Simulation summary

SrScRu$_{2}$Ge$_{2}$ (P4mm) by PBEsol → formation energy from the elements -0.55 eV atom⁻¹
LaTaN$_{2}$O (Ima2) by r2SCAN → formation energy from the elements -2.25 eV atom⁻¹
TiHfCAs (P6$_{3}$mc) by r²SCAN+SOC → formation energy from the elements -1.07 eV atom⁻¹
MnIrTe (F$\bar{4}$3m) by PBEsol → formation energy from the elements 0.02 eV atom⁻¹
SrBiS$_{2}$Cl (C2/m) by r²SCAN+D4 (remark: doubtful: it includes the strain energy of another functional's geometry) → formation energy from the elements -1.59 eV atom⁻¹
InGa$_{2}$NSb$_{2}$ (Cm) by r²SCAN-L → formation energy from the elements -0.03 eV atom⁻¹
Ca$_{2}$Co$_{2}$AgAuGe$_{4}$ (C222) by optB86b-vdW (remark: not the ground state; doubtful: it includes the strain energy of another functional's geometry) → formation energy from the elements -0.32 eV atom⁻¹
V4FeW3 (Im-3m) by PET-OMat-S (machine-learned potential) → formation energy from the elements -0.07 eV atom⁻¹
In$_{4}$GaAl$_{3}$P$_{8}$ (P$\bar{4}$m2) by PET-OMat-S (machine-learned potential) → formation energy from the elements -0.39 eV atom⁻¹
PtSnS (Pca21) by PET-MAD-S 1.6 (machine-learned potential) → formation energy from the elements -0.67 eV atom⁻¹
Mg$_{3}$IrAu$_{2}$ (P4/mmm) by r²SCAN+rVV10+SOC (remark: doubtful: it includes the strain energy of another functional's geometry) → formation energy from the elements -0.49 eV atom⁻¹
In$_{4}$Sn$_{4}$BiSb$_{3}$ (P$\bar{4}$3m) by PBEsol → formation energy from the elements 0.13 eV atom⁻¹
Os$_{2}$S$_{5}$ (C2/m) by LDA → formation energy from the elements -0.16 eV atom⁻¹
In$_{2}$AlNAs$_{2}$ (Cm) by HSE06 → formation energy from the elements -0.31 eV atom⁻¹
NbMo$_{3}$CN$_{3}$ (P3m1) by r²SCAN+SOC → formation energy from the elements -0.62 eV atom⁻¹
LiRhSe$_{2}$ (R$\bar{3}$m) by r2SCAN → formation energy from the elements -0.81 eV atom⁻¹
Ti$_{2}$GeN (P6$_{3}$/mmc) by RPA@r²SCAN → formation energy from the elements -1.20 eV atom⁻¹
Ti$_{2}$Pd$_{2}$Ni$_{2}$InAl (P$\bar{4}$m2) by PBEsol → formation energy from the elements -0.57 eV atom⁻¹
Hf$_{4}$AsPTe$_{4}$ (C2/m) by r²SCAN+D3(BJ) → formation energy from the elements -1.13 eV atom⁻¹
Ca$_{2}$AlGa$_{3}$Te$_{8}$ (Pm) by PBEsol+D3 (remark: doubtful: it includes the strain energy of another functional's geometry) → formation energy from the elements -0.68 eV atom⁻¹
ordered Si$_{0.4}$Ge$_{0.6}$ (Imma) by r2SCAN → formation energy from the elements 0.01 eV atom⁻¹
NiPtSn$_{2}$ (P$\bar{3}$m1) by LDA → formation energy from the elements -0.50 eV atom⁻¹
Cd$_{2}$Mg$_{4}$S$_{5}$Se (R3m) by LDA → formation energy from the elements -1.14 eV atom⁻¹
ZnTa$_{2}$S$_{6}$ (P4$_{2}$/mnm) by PBEsol → formation energy from the elements -0.76 eV atom⁻¹
HfNbC (R3m) by PBEsol → formation energy from the elements -0.59 eV atom⁻¹
Li$_{2}$GeSe$_{3}$ (Imm2) by LAK → formation energy from the elements -0.88 eV atom⁻¹
Ta2InAl (I-4m2) by SCAN → formation energy from the elements 0.03 eV atom⁻¹
Y3Rh2Ag (P4/mmm) by PBEsol → formation energy from the elements -0.66 eV atom⁻¹
AgSnBi (F$\bar{4}$3m) by OFR2 → formation energy from the elements 0.09 eV atom⁻¹
In$_{4}$SnSb (P4/mmm) by r²SCAN+SOC → formation energy from the elements 0.08 eV atom⁻¹
Cs$_{2}$CaCd$_{2}$Te$_{4}$ (C2/m) by r²SCAN+SOC (remark: doubtful: it includes the strain energy of another functional's geometry) → formation energy from the elements -1.17 eV atom⁻¹
chalcopyrite BeGeN$_{2}$ by MACE-MPA-0 (machine-learned potential) → formation energy from the elements -0.68 eV atom⁻¹